Simulation summary

HSE gives wurtzite AlN doped with 20.8% Sc on the cation sites (fully relaxed Al38Sc10N48 supercell, one special quasi-random structure) (remark: this method missed its lab check) a calculated band gap (counting any defect levels) of 5.05 eV.

ωB97X-D3(BJ) predicts that gaseous Rh(iPr-amd)(CO)⁻ (doublet, anion of: carbonyl(N,N'-diisopropylacetamidinato)rhodium) has a shortest Rh-N distance (center to ligand) of 2.202 Å, a longest Rh-N distance (center to ligand) of 2.244 Å, a Rh-C distance (center to ligand) of 1.795 Å, a smallest C-Rh-N angle of 116 degrees, a largest C-Rh-N angle of 174 degrees and a N-Rh-N angle of 60 degrees.

HSE06 on r²SCAN+rVV10 geometries predicts that wurtzite ZnO doped with 25% Ca on the cation sites (fully relaxed Zn36Ca12O48 supercell, one special quasi-random structure) (remark: this method missed its lab check) has a calculated band gap (counting any defect levels) of 3.15 eV.

HSE gives the iron interstitial in zincblende SiGe (space group F-43m, #216) (an ordered alloy, charge 0, spin 1, about Td symmetry, nucleus: Si with 4 Ge at 2.39 to 2.40 Å, 4.61 Å from the atom with the most spin, mean of 12 alike) a net spin on the atom (in its Voronoi cell) of 0.001 electrons, a net s spin on the atom (in its PAW sphere) of 0.001 electrons, a net p spin on the atom (in its PAW sphere) of 0.002 electrons and a net d spin on the atom (in its PAW sphere) of -0.001 electrons.

r²SCAN on HSE06 geometries gives the hydrogen interstitial next to a substitutional hafnium impurity at the silicon site in low quartz (silica) (charge 0, spin 1/2, about C1 symmetry, nucleus: Si with 4 O at 1.60 to 1.62 Å, 3.7 Å from the atom with the most spin) (remark: this charge is never the stable one; the isotropic part lacks core polarization) an isotropic ²⁹Si hyperfine coupling a of -6.77 MHz and an axial ²⁹Si hyperfine coupling b (A∥ = a + 2b) of -0.90 MHz.

HSE06 on r²SCAN geometries gives an In atom (bonded to 6 O at 2.11 to 2.23 Å) in amorphous In-Ga-Zn oxide (In:Ga:Zn = 2:1:2) (defect-free, quenched sample 2) (remark: such values missed their lab check, which had only other elements; a learned potential made the glass) a quadrupole coupling C_Q of ¹¹⁵In of 127 MHz.

r²SCAN+rVV10 predicts that the reaction HfI4 → HfI3* + I* on amorphous Ta2O5 surface with an OH density of 4.7 nm⁻² (surface cell area 1.27 nm²) (remark: this method missed its lab check on barriers; a lower path may exist; one patch of a glass that a learned potential made; the saddle covers only part of the step; the slab has a lower form) has a transition-state energy (relative to the separated reactants) of -1.74 eV.

optB88-vdW//r²SCAN+rVV10 gives bis(ethylbenzene)molybdenum adsorbed on a full inhibitor layer of ethanol (bound by EtOH → C2H5O* + ½ H2; 6.7 per nm²) on bare W(110) (1.48 nm² cell) (remark: not checked against measurements) a molecular adsorption energy (negative if bound) of -0.95 eV.

r²SCAN on PBEsol geometries predicts that random vacancies on the N sublattice of tantalum nitride (space group Fm-3m, #225) (5.8 defects per 100 lattice sites, i.e. 12% of the N sublattice) (remark: the perfect host distorts too) has a density of states at the Fermi level of 0.31 states/(eV atom).

B3LYP-D4/C-PCM gives hydrolytic Hf–N bond scission by H2O in aqueous solution (oxidised hafnium nitride surface modelled as a Hf(OH)3-NHHf(OH)3 cluster) (hydrolysis in pure water, 3 additional explicit water molecules) (remark: this method missed its lab check; the metal has fewer neighbors than in many solids, so may react far more easily than its film; the metal may hold too few waters; ωB97M-V's barriers on metals are below measured ones; forms with a further bridge, which can be much lower, were left out) a Gibbs energy rise at 25 °C (between the two points that set ωB97M-V's barrier) of 37.3 kJ/mol.

HSE06 + Boltzmann transport with a constant mean free path gives Ta4N5 (tantalum nitride) (space group I4/m, #87) (crystal structure from r2SCAN) (remark: the same calculation in r2SCAN missed its lab check; so anisotropic that a polycrystal's value can lie far from the mean) an ordinary weak-field Hall coefficient at 295 K (negative if electron-like) (field along a) of -2.46 ×10⁻¹⁰ m³/C, an ordinary weak-field Hall coefficient at 295 K (negative if electron-like) (field along c) of -17.1 ×10⁻¹⁰ m³/C and an ordinary weak-field Hall coefficient at 295 K (negative if electron-like) (averaged over directions) of -7.33 ×10⁻¹⁰ m³/C.

r²SCAN gives Ti-doped m-ZrO2 (P21/c), 12.5 cat% Ti (epitaxially strained to the (111) plane of the polar phase at +2% biaxial strain, in its own lowest-energy orientation, single Zr28Ti4O64 SQS) (remark: not checked against measurements) a mean static permittivity (at fixed strain) of 25.2, a static permittivity normal to the film (at fixed strain, with its long axis at about 55° to the film's normal, its twofold axis at about 55° to the film's normal and the normal within its obtuse angle) of 26.9, a mean optical permittivity of 5.23, a lowest principal static permittivity (at fixed strain) of 19.0, a middle principal static permittivity (at fixed strain) of 27.6 and a highest principal static permittivity (at fixed strain) of 29.1.

rev-vdW-DF2//r²SCAN+rVV10 gives the removal of one surface atom as AlF3(g) on initially unpassivated AlN(10-10) with fluorine adsorbed to an areal density of 13.0 atoms/nm² (0.93 nm² supercell) (remark: not checked against measurements; a rebuilt layer, which a real surface needn't reach; an upper bound; not fully relaxed) a removal energy (at the easiest site found, with any ligands taken from the surface) of 2.71 eV.

HSE06 on r²SCAN geometries predicts that an In atom (bonded to 5 O at 2.03 to 2.32 Å) in amorphous 3:1:2 indium-gallium-zinc oxide (quenched, defect-free, sample ID 6) (remark: such values missed their lab check, which had only other elements; a learned potential made the glass) has a quadrupole coupling C_Q of ¹¹⁵In of -122 MHz.

HISS gives O interstitial near the amorphous HfO2/amorphous InGaZn4O7 interface (0.5 Å into the amorphous InGaZn4O7 from interface 1, bonded to 1 Ga + 1 Hf + 1 O at charge 0, bonded to 1 Ga + 1 Hf + 2 Zn at charge -2) (remark: one site in one model; shallow levels aren't counted) a stable charge with the Fermi level at the VBM of amorphous InGaZn4O7 of 0.00 e and a stable charge with the Fermi level at the CBM of amorphous InGaZn4O7 of -2 e.

r²SCAN predicts that a substitutional nitrogen impurity at the oxygen site next to a substitutional carbon impurity at the oxygen site in c-indium oxide (in the q = +3 charge state) has a Bader charge of In (one atom 3.4 Å from the defect's centre) of 1.90 e, a Bader charge of O (one atom 3.5 Å from the defect's centre) of -1.27 e, a Bader charge of In (one atom 3.6 Å from the defect's centre) of 1.84 e, a Bader charge of O (one atom 3.8 Å from the defect's centre) of -1.27 e, a Bader charge of In (one atom 4.0 Å from the defect's centre, the lower in value of 2 sorts there) of 1.66 e and a Bader charge of In (one atom 4.0 Å from the defect's centre, the higher in value of 2 sorts there) of 1.92 e.

r²SCAN on r²SCAN+rVV10 geometries predicts that a surface O atom (bonded to 2 H and 2 Al; donating 2 H bonds to O; level with the adsorbate-free surface's top heavy atom) beside intact adsorbed CF3COOH on hydroxylated α-Al2O3(0001) surface with 15.3 bridging OH groups per nm² (areal coverage of 0.73 per square nanometer) (remark: partly dissociated, with a bond stretched by over 18%) has a Bader charge of O (ground state) of -1.47 e and a Bader charge of O (with the core hole, counting its charge) of -0.92 e.

scalar-relativistic r²SCAN predicts that the I–Pt pair (neutral atoms, isolated) (Φ = V/V_C, with V_C the bare-nucleus Coulomb repulsion, lowest electronic state found) (remark: not checked against measurements) has a screening function (0.4 Å apart) of 0.0592, a screening function (0.45 Å apart) of 0.0464, a screening function (0.5 Å apart) of 0.0372, a screening function (0.6 Å apart) of 0.0250, a screening function (0.7 Å apart) of 0.0168 and a screening function (0.8 Å apart) of 0.0115.

rev-vdW-DF2 gives Al(N(CH3)2)3I adsorbed on Al-terminated θ-CuAl2(001) (remark: this method missed its lab check) a formation energy (against Al(s), CH4(g), NH3(g), HI(g) and H2(g)) of 0.45 eV.

r²SCAN on r²SCAN+rVV10 geometries predicts that the Si-terminated (0001) surface of 4H-SiC with one hydrogen atom adsorbed on each terminal Si has an electronic dielectric constant (in the middle of a thin slab, along its normal) of 6.7.

LDA gives manganese-doped Hf0.5Zr0.5O2, monoclinic P21/c polymorph, 3.12% cation-site substitution, 1.56% of O sites vacant as compensation (fully relaxed Zr16Hf15MnO63 supercell, one special quasi-random structure) (remark: not checked against measurements) a shortest edge of the pseudocubic cell of 5.073 Å, a middle edge of the pseudocubic cell of 5.153 Å and a longest edge of the pseudocubic cell of 5.234 Å.

ωB97M-V//ωB97X-D3(BJ) predicts that the gas-phase DEA reaction ReS2 + e⁻ → ReS + S⁻ (remark: not checked against measurements; a ground state's spin is unsure) has a thermochemical threshold energy at 0 K of 2.87 eV.

scalar-relativistic Hartree-Fock gives an isolated pair of neutral Mo and I atoms (lowest electronic state found, relative to the separate atoms) (remark: not checked against measurements) an interaction energy (0.35 Å apart) of 8593.8 eV, an interaction energy (0.4 Å apart) of 5916.7 eV, an interaction energy (0.45 Å apart) of 4264.2 eV, an interaction energy (0.5 Å apart) of 3176.8 eV, an interaction energy (0.6 Å apart) of 1833.4 eV and an interaction energy (0.7 Å apart) of 1066.4 eV.

rev-vdW-DF2//r²SCAN+rVV10 gives SiMe3(OH) adsorbed on a free monolayer of MoS2 (not dissociated, surface concentration 0.72E14 cm-2) (remark: not checked against measurements) an adsorption energy (negative if bound) of -0.36 eV.

ωB97M-V//ωB97X-D3(BJ) gives the silyl-transfer reaction Zn(C2H5)2 + SiH2Cl2 → Zn(SiHCl2)(C2H5) + C2H6 in the gas phase (remark: not checked against measurements) an activation enthalpy at 298 K (from separated reactants, singlet path) of 152.6 kJ/mol.

PBE0-D3(BJ)/SMD//B3LYP-D4 with no outer waters predicts that the aqueous conversion of [MoO2Cl2(OH)(H2O)]⁻ (distorted octahedral, singlet) to [MoO2Cl2(OH)]⁻ (square pyramidal, singlet) (water in the balanced reaction taken as liquid) (remark: not checked against measurements) has a standard Gibbs energy change at 25 °C of -5.1 kJ/mol.

RPBE//rev-vdW-DF2 gives the reaction Ir(MeCp)* + O* → Ir* + cyclo[C(CH3)(O)CHCHCHCH]* on Ir(111) (remark: the saddle is only one stage's, and another may be higher; a much lower path may exist; DFT didn't follow the whole path) an activation barrier from the separately adsorbed reactants of 2.55 eV.

r²SCAN+rVV10 predicts that SiMeCl3 adsorbed on TiN(111), with a full layer of NH in the places of the next N (not dissociated, surface concentration 1.08E14 cm-2) (remark: an idealized termination) has a shortest nonbonded distance from adsorbate H to surface H of 2.10 Å, a largest change in Si-Cl bond length on adsorption of 0.006 Å, a largest change in Si-C bond length on adsorption of -0.005 Å and a largest change in C-H bond length on adsorption of 0.003 Å.

rev-vdW-DF2 predicts that the band of the symmetric Mo-O stretch of O bonded to Mo and Ru (one mode per cell) at the reacting site after the step MoO2Cl2 → MoO2Cl* + Cl* on bare Ru(0001) (1.0 nm² cell) (remark: such values missed their lab check in r2SCAN+rVV10; the product may have lower forms) has a harmonic wavenumber of 763 cm-1.

r²SCAN+rVV10 gives S substituting for Sc at the coincidence interface of Al3Sc(111) with two sheets of graphene (one solute atom in 0.87 nm², cells matched 3:16 at the surfaces, in-plane twist 30°, graphene strains 1.8% and 1.8%) (remark: not checked against measurements; an idealized interface, with no sites tried inside the graphene; the solute relaxes over 1 Å off that site) a segregation energy from a substitutional site in bulk Al3Sc (negative if bound) (most stable site) of -2.08 eV.

r²SCAN predicts that an O atom (neighbours Zn at 1.92 Å (which has 4 O), Zn at 1.97 Å (4 O), Zn at 1.97 Å (4 O); 2.54 Å from the defect) at interstitial H (charge 0; as H on metal; nearest metals Zn at 1.8 Å, Zn at 1.8 Å, Zn at 2.0 Å, Zn at 2.6 Å and Ga at 2.8 Å) in amorphous oxide of Ga and Zn in the atomic ratio 1:2 (remark: a learned potential made the glass; the structure isn't a minimum in HSE06; this form is never the stable one in HSE06) has an isotropic ¹⁷O hyperfine coupling of -24.6 MHz, a principal ¹⁷O hyperfine value (smallest in size) of 1.0 MHz, a principal ¹⁷O hyperfine value (middle in size) of 1.6 MHz and a principal ¹⁷O hyperfine value (largest in size) of -76.4 MHz.

r²SCAN predicts that an O atom (neighbours Ga at 1.82 Å (which has 4 O), Zn at 1.94 Å (4 O), Zn at 1.96 Å (4 O); 2.59 Å from the defect) at interstitial H (charge 0; as H on metal; nearest metals Zn at 1.7 Å, Zn at 1.8 Å, Ga at 2.6 Å, Ga at 3.3 Å and Zn at 3.3 Å) in underdense amorphous InGaZnO4 of density 5.53 g/cm³ (remark: a learned potential made the glass; this form is never the stable one in HSE06) has an isotropic ¹⁷O hyperfine coupling of -25.1 MHz, a principal ¹⁷O hyperfine value (smallest in size) of -14.3 MHz, a principal ¹⁷O hyperfine value (middle in size) of -14.6 MHz and a principal ¹⁷O hyperfine value (largest in size) of -46.2 MHz.